Simulation summary

1. HfRuAl$_2$ (F-43m, #216), on the lattice of TiRuAl2: HSE calculated smallest direct gap 0.677 eV
2. CsSrTlI6 (P312), on the lattice of CsSrInI6: HSE calculated smallest direct gap 1.814 eV
3. ordered Mg$_{0.25}$Cd$_{0.25}$Hg$_{0.5}$Se (I-42m, #121), -1.6% uniaxial strain along [100]: evGW0@r2SCAN calculated smallest direct gap 0.955 eV
4. Tl$_2$ZnF$_4$ (I4/mmm, #139), on the lattice of K2ZnF4: LDA calculated smallest direct gap 3.319 eV